[LAK on r²SCAN geometries] Hg-doped InP (F-43m, 6.25% of In sites substituted, 1.2×10²¹ cm⁻³), periodic impurity array (q = 0), undoped r2SCAN+rVV10 latt. params., w/o SOC (remark: the same calculation in HSE06 missed its lab check): calculated doping-induced band gap change between the host-like band edges = -0.153 eV
[HSE06 on r²SCAN geometries] InAlP₂ (P-4m2) at a substitutional Zn doping level of 1.4×10²¹/cm³ (12.5% of Al positions), chemically ordered alloy, periodic neutral impurities, r2SCAN lattice of the undoped host, spin-orbit coupling neglected (remark: this method missed its lab check): calculated doping-induced band gap change between the host-like band edges = -0.030 eV
[TASK on r²SCAN geometries] AlP:Mg (F-43m, N_Mg = 3.8×10²⁰ cm⁻³, 1.56% of Al sites), without spin-orbit coupling, periodic arrangement of neutral dopant atoms, undoped bulk r2SCAN cell dimensions (remark: the same calculation in HSE06 missed its lab check): calculated doping-induced band gap change between the host-like band edges = -0.043 eV
[TASK on r²SCAN geometries] P63mc 4H-SiC with 2.78% Pb occupancy of the C sublattice (1.3×10²¹ cm⁻³), ordered array of neutral impurities on hexagonal (h) sites, 4 nearest-neighbor Si, pure host's r2SCAN lattice, local symmetry 3m, spin-orbit coupling neglected (remark: the same calculation in HSE06 missed its lab check; another form is close in energy, and other methods may prefer it; other states lie between the host-like edges): calculated doping-induced band gap change between the host-like band edges = 0.128 eV
[LAK on r²SCAN geometries] InP:Cl (F-43m, N_Cl = 6.1×10²⁰ cm⁻³, 3.12% of P sites), periodic array of neutral dopants, at the undoped r2SCAN+rVV10 lattice, site symmetry m, no spin-orbit coupling (remark: not checked against measurements; the host is distorted throughout the cell; other states lie between the host-like edges): calculated doping-induced band gap change between the host-like band edges = 0.077 eV
[r²SCAN] cubic SrTiO₃ (Pm-3m) with Ta at 6.25% of the Ti positions and a dopant density of 1.0 × 10²¹ /cm³, without spin-orbit coupling, periodic arrangement of neutral dopant atoms, undoped bulk r2SCAN cell dimensions (remark: the same calculation in HSE06 missed its lab check; forms that distort the whole host were lower): calculated doping-induced band gap change between the host-like band edges = 0.127 eV
[LAK on r²SCAN+rVV10 geometries] 2H-MoSe₂ (space group P63/mmc) with O replacing 2.08% of the Se atoms (6.7×10²⁰ cm⁻³), layered bulk, periodic dopants (q = 0), undoped r2SCAN+rVV10 cell, w/o SOC (remark: the same calculation in HSE06 missed its lab check): calculated doping-induced band gap change between the host-like band edges = -0.009 eV
[LAK on r²SCAN geometries] Ge-doped BP (F-43m, 6.25% of B sites substituted, 2.7×10²¹ cm⁻³), without spin-orbit coupling, periodic arrangement of neutral dopant atoms, undoped bulk r2SCAN cell dimensions (remark: the same calculation in HSE06 missed its lab check): calculated doping-induced band gap change between the host-like band edges = -0.201 eV
[LAK on r²SCAN geometries] InGaZnO4 (R3m) with P on 11.1% of the Ga sites (1.4×10²¹ cm⁻³), crystal with Ga and Zn in separate layers, periodic array of neutral dopants, at the undoped r2SCAN lattice, site symmetry m, no spin-orbit coupling (remark: the same calculation in HSE06 missed its lab check; another form is close in energy, and other methods may prefer it): calculated doping-induced band gap change between the host-like band edges = -0.069 eV
[LAK on r²SCAN geometries] 3C-SiC (F-43m) containing 1.8×10²¹ cm⁻³ of substitutional In_C (3.7% of the C sublattice), without spin-orbit coupling, periodic arrangement of neutral dopant atoms, undoped bulk r2SCAN cell dimensions (remark: the same calculation in HSE06 missed its lab check): calculated doping-induced band gap change between the host-like band edges = 0.202 eV
[HSE06 on r²SCAN geometries] Zn-doped Ge (Fd-3m, 3.12 at.% substitutional Zn, 1.4×10²¹ cm⁻³), periodic arrangement of neutral dopant atoms, undoped bulk r2SCAN cell dimensions, without spin-orbit coupling, E_CBM evaluated at L (remark: this method missed its lab check; the band edge that is followed isn't the host's outermost in this method): calculated doping-induced band gap change between the host-like band edges = -0.201 eV
[TASK on r²SCAN geometries] Si₃Ge (P-4m2) doped with zinc to 7.5×10²⁰ cm⁻³ (2.08% of the silicon sites), ordered alloy, periodic neutral dopants, 2Si+2Ge neighbor site, undoped r2SCAN lattice parameters, site sym. mm2, w/o SOC (remark: the same calculation in HSE06 missed its lab check; another form is close in energy, and other methods may prefer it): calculated doping-induced band gap change between the host-like band edges = -0.172 eV
[r²SCAN] 4H-SiC (P63mc) at a substitutional Al doping level of 3.8×10²⁰/cm³ (0.781% of C lattice sites), r2SCAN cell dimensions of the dopant-free crystal, periodic neutral dopants, k site 4-fold coordinated by Si, local point group 3m, spin-orbit effects excluded (remark: not checked against measurements; another form is close in energy, and other methods may prefer it): calculated doping-induced band gap change between the host-like band edges = 0.059 eV
[r²SCAN] Si-doped AlSb (F-43m, 6.25% of Sb sites substituted, 1.1×10²¹ cm⁻³), periodic impurity array (q = 0), undoped r2SCAN+rVV10 latt. params., w/o SOC (remark: the same calculation in HSE06 missed its lab check): calculated doping-induced band gap change between the host-like band edges = -0.044 eV
[TASK on r²SCAN geometries] 4H-SiC (P63mc) at a substitutional Ti doping level of 7.6×10²⁰/cm³ (1.56% of C lattice sites), periodic neutral impurity centers of C_1h symmetry, pseudo-cubic site with a first shell of 4 Si, pristine r2SCAN lattice vectors, non-SOC calculation (remark: the same calculation in HSE06 missed its lab check; other states lie between the host-like edges): calculated doping-induced band gap change between the host-like band edges = 0.152 eV
[LAK on r²SCAN geometries] AlAs:O (F-43m, N_O = 3.4×10²⁰ cm⁻³, 1.56% of As sites), ordered neutral dopants, r2SCAN lattice parameters of the pristine host, site symmetry 3m, spin-orbit coupling neglected (remark: not checked against measurements; other states lie between the host-like edges): calculated doping-induced band gap change between the host-like band edges = 0.038 eV
[LAK on r²SCAN geometries] Na-doped ZnTe (F-43m, 6.25% of Zn sites substituted, 1.1×10²¹ cm⁻³), periodic impurity array (q = 0), undoped r2SCAN+rVV10 latt. params., w/o SOC (remark: the same calculation in HSE06 missed its lab check): calculated doping-induced band gap change between the host-like band edges = 0.020 eV